Simulation summary

ωB97M-V//PBE0-D3(BJ) predicts that the gas-phase reaction HfCp2(OH)2 → HfCp2(OH) + OH (remark: not checked against measurements) has a bond dissociation enthalpy at 298 K of 469.7 kJ/mol, a Gibbs energy of reaction at 298 K and 1 bar of 418 kJ/mol, a Gibbs energy of reaction at 500 K and 1 bar of 383 kJ/mol and a Gibbs energy of reaction at 700 K and 1 bar of 350 kJ/mol.
PBE0-D3(BJ) predicts that the gas-phase reaction SnCpMe3 → SnCpMe2 + Me has a bond dissociation enthalpy at 298 K of 275.6 kJ/mol and a reaction entropy at 298 K and 1 bar of 155 J/(mol K).
r²SCAN-D4//PBE0-D3(BJ) gives the gas-phase reaction AlCpMe2 → AlMe2 + Cp (remark: not checked against measurements) a bond dissociation enthalpy at 298 K of 318.1 kJ/mol.
PBE0-D3(BJ) predicts that the gas-phase reaction WOCl4(py) → WOCl4 + pyridine (py: pyridine) (remark: this method missed its lab check) has a bond dissociation enthalpy at 298 K of 93.6 kJ/mol and a reaction entropy at 298 K and 1 bar of 172 J/(mol K).
ωB97M-V//PBE0-D3(BJ) gives the gas-phase reaction SnMe3(acac) → SnMe2(acac) + Me (acac: acetylacetonato) a bond dissociation enthalpy at 298 K of 281.5 kJ/mol, a Gibbs energy of reaction at 298 K and 1 bar of 234 kJ/mol, a Gibbs energy of reaction at 500 K and 1 bar of 200 kJ/mol and a Gibbs energy of reaction at 700 K and 1 bar of 167 kJ/mol.
CCSD(T)//PBE0-D3(BJ) gives the gas-phase reaction HfCl4(OMe2) → HfCl4 + Me2O (remark: not checked against measurements) a bond dissociation enthalpy at 298 K of 76.0 kJ/mol.
CCSD(T)//PBE0-D3(BJ) gives the gas-phase reaction GaCl2(hfac) → GaCl2 + hfac (hfac: hexafluoroacetylacetonato) (remark: not checked against measurements) a bond dissociation enthalpy at 298 K of 436.6 kJ/mol.
CCSD(T)//PBE0-D3(BJ) predicts that the gas-phase reaction Cd(OEt)2 → Cd(OEt) + OEt (remark: not checked against measurements) has a bond dissociation enthalpy at 298 K of 288.7 kJ/mol.
r²SCAN-D4//PBE0-D3(BJ) predicts that the gas-phase reaction MnCp(CO)2(OH2) → MnCp(CO)2 + H2O (remark: this method missed its lab check; a ground state's spin is unsure) has a bond dissociation enthalpy at 298 K of 70.4 kJ/mol.
PBE0-D3(BJ) predicts that the gas-phase reaction Hf(NEt2)(OMe)3 → Hf(OMe)3 + NEt2 (remark: not checked against measurements) has a bond dissociation enthalpy at 298 K of 354.3 kJ/mol and a reaction entropy at 298 K and 1 bar of 213 J/(mol K).
ωB97M-V//PBE0-D3(BJ) gives the gas-phase reaction Hf(MeCp)(OMe)3 → Hf(MeCp)(OMe)2 + OMe (remark: not checked against measurements) a bond dissociation enthalpy at 298 K of 463.7 kJ/mol, a Gibbs energy of reaction at 298 K and 1 bar of 410 kJ/mol, a Gibbs energy of reaction at 500 K and 1 bar of 371 kJ/mol and a Gibbs energy of reaction at 700 K and 1 bar of 333 kJ/mol.
r²SCAN-D4//PBE0-D3(BJ) gives the gas-phase reaction MoF(OH)4 → MoF(OH)3 + OH (remark: not checked against measurements) a bond dissociation enthalpy at 298 K of 357.7 kJ/mol.
PBE0-D3(BJ) gives the gas-phase reaction ReCp(CO)2(NH3) → ReCp(CO)2 + NH3 (remark: not checked against measurements) a bond dissociation enthalpy at 298 K of 160.4 kJ/mol and a reaction entropy at 298 K and 1 bar of 147 J/(mol K).
ωB97M(2)//PBE0-D3(BJ) predicts that the gas-phase reaction Fe(dmap)3 → Fe(dmap)2 + dmap (dmap: 1-dimethylamino-2-propoxo) (remark: not checked against measurements; a ground state's spin is unsure) has a bond dissociation enthalpy at 298 K of 265.3 kJ/mol.
r²SCAN-D4//PBE0-D3(BJ) predicts that the gas-phase reaction TiCp2(OEt)2 → TiCp2(OEt) + OEt (remark: not checked against measurements) has a bond dissociation enthalpy at 298 K of 286.5 kJ/mol.
r²SCAN-D4//PBE0-D3(BJ) gives the gas-phase reaction BF3(OMe2) → BF3 + Me2O (remark: this method missed its lab check) a bond dissociation enthalpy at 298 K of 60.5 kJ/mol.